| Compound | Symmetry | Functional | Remark | Result |
|---|---|---|---|---|
| TlNpH₂F₈ | P1̄, No. 2 | r²SCAN+rVV10 shifted to the HSE06 gap | - | long-wavelength refractive index 1.59; ion-clamped dielectric constant 2.53; refractive index at 589 nm 1.61; long-wavelength birefringence 0.082; optical anisotropy Δn (589 nm) 0.089; Abbe number (νd) 44 |
| Fe₃Rh₂Pd | P4/mmm, No. 123 | DFT (r2SCAN) | metallic, and in good metals electrons carry most of the heat | K/G 3.00; speed of longitudinal sound waves 5.38 km s⁻¹; transverse elastic wave velocity vt 2.58 km s⁻¹; Debye sound velocity vD 2.91 km s⁻¹; Debye temperature TD 362 K; minimum lattice contribution to the thermal conductivity 1.0 W m⁻¹ K⁻¹ |
| Ti2PtAuAl2 | P-6m2 | DFT (r2SCAN) | - | B0 156 GPa |
| V₄O₅F₇ | P1, No. 1 | r²SCAN+U | - | elastic constant C45 -6.1 GPa; elastic constant C46 3.6 GPa; elastic constant C56 -16.6 GPa |
| Li2PuF8 | C2/m | DFT (r2SCAN) | - | volume magnetization μ0M 0.17 T |
| K₅NaO₂Br₂ | Amm2, No. 38 | r²SCAN+rVV10 | - | E(VB) − E(VB−1) 0.00 eV |
| MoIr₂Zn | P4/mmm, No. 123 | DFT (r2SCAN) | - | E_form -0.33 eV/atom |
| La3ZrAl8 | R3m | DFT (r2SCAN) | - | Al 3p orbital occupancy per atom 2.1; mean energy of the filled aluminum 3p states measured from the Fermi level -3.01 eV |
| K₂PtNpO₆ | I4/mmm, No. 139 | DFT (r2SCAN) | - | density of states at the Fermi energy including spin-orbit interaction 0.39 per eV per atom |
| C₁₆H₁₃N₃O | Pc, No. 7 | DFT (r2SCAN) | - | r2SCAN band gap without spin-orbit coupling 2.68 eV |
| Na₂VPN₄ | I4̄, No. 82 | DFT (r2SCAN) | - | E_form -0.85 eV/atom |
| RbP₄N₇ | Pnma, No. 62 | DFT (r2SCAN) | - | mean Bader atomic volume of rubidium 23.0 Å³; mean Bader atomic volume of phosphorus 3.4 Å³; mean Bader atomic volume of nitrogen 15.3 Å³ |